Calculations on CaRhIr₂Al₄ in R3̄m, #166 with r2SCAN yield an imaginary part of the interband dielectric function at 0.5 eV of 33, an imaginary part of the interband dielectric function at 0.75 eV of 38, an imaginary part of the interband dielectric function at 1 eV of 20, an imaginary part of the interband dielectric function at 1.25 eV of 20, an imaginary part of the interband dielectric function at 1.5 eV of 21 and an imaginary part of the interband dielectric function at 2 eV of 20.